Calculated properties

BeCaF$_4$ (space group Cmcm) / PBE / magnetic moment per atom 0.00 Bohr magnetons per atom